Simulation summary

clean m-ZrO2(001), surface Zr atom (bonded to 6 O; 0.9 Å below the adsorbate-free surface's top heavy atom) beside reacted acetylacetone (enol) (split into C5H7O2 (on Zr) and H (on O)), coverage 0.93 per nm² by r2SCAN ΔSCF on r2SCAN+rVV10 geometries (remark: its lab check passed, but had no case like this; the surface is metastable, as it has a lower form; its calibration, in a metal, may not carry over; other products may be lower; less sure for a transition metal in a compound) => core-level Zr 3d5/2 binding energy (from the vacuum level of the adsorbate-free surface, calibrated to one measured line) 187.17 eV
dried amorphous SiO2, with strained, exposed Si and 1.4 free OH per nm², Zr atom (bonded to 4 N, and to O of the surface) of intact adsorbed Zr(NEtMe)4, coverage 0.69 per nm² by HSE06 ΔSCF on r2SCAN+rVV10 geometries (remark: its lab check passed, but had no case like this; one small patch, and a learned potential made the glass; the surface is metastable, as it has a lower form; its calibration, in a metal, may not carry over; at best metastable, as a reacted form is lower; less sure for a transition metal in a compound) => core-level Zr 3d5/2 binding energy (from the vacuum level of the adsorbate-free surface, calibrated to one measured line) 186.18 eV
clean (110)-oriented GaAs surface, Zr atom (bonded to 4 Cl, and to 2 As and Ga of the surface) of intact adsorbed ZrCl4, coverage 0.74 per nm² by HSE06 ΔSCF on r2SCAN+rVV10 geometries (remark: its lab check passed, but had no case like this; its calibration, in a metal, may not carry over; less sure, as electrons probably drifted into a level that the hole pulls down; less sure for a transition metal in a compound) => core-level Zr 3d5/2 binding energy (from the vacuum level of the adsorbate-free surface, calibrated to one measured line) 187.07 eV